First-principles data

## B2 CuY
LDA (VWN) results
average DOS within approximately ±0.2 eV of the Fermi level: 0.586 states/eV per atom
average Fermi velocity: 5.818 10⁵ m/s

## CuIn₃ in C2/m, No. 12
DFT-PBEsol results
average DOS within approximately ±0.2 eV of the Fermi level: 0.372 states/eV per atom
average Fermi velocity: 10.48 10⁵ m/s

## CHfN₂Zr₂ in I4mm, No. 107
PW91 results
average DOS within approximately ±0.2 eV of the Fermi level: 0.265 states/eV per atom

## NbO₆RuSr₂ in I4/m, No. 87
DFT-PBEsol results
average DOS within approximately ±0.2 eV of the Fermi level: 0.341 states/eV per atom
spin polarization near E_F: -80.75 %
largest local spin magnetic moment μ_spin: 0.587 μ_B